First-principles data

Q: What does r2SCAN give for tetragonal ZnMg3O4 in I4/mmm?
A: The density is 4.46 g/cm³, the energy above competing phases is 22 meV/atom and the cohesive energy is 4.86 eV/atom.